First-principles data

compound; system; method; Wiberg bond order from Hf to the ligand's O on N; Wiberg bond order from Hf to the ligand's carbonyl O; minimum Hf–OH Wiberg bond order; highest Wiberg bond index (WBI) between Hf and a hydroxide ligand; min. Hf–O(aqua) Wiberg bond order (WBO); largest Wiberg index between hafnium and any aqua ligand
aqueous-phase [Hf(C2H4NO2)(OH)3(H2O)2]; "distorted pentagonal bipyramidal, singlet, ligand bound by 1 O on N and 1 carbonyl O, protonated at amide N; ligand, in any protonation state: acetohydroxamate"; ωB97M-V/SMD//B3LYP-D4 with no outer waters; 0.48; 0.38; 0.68; 0.79; 0.28; 0.30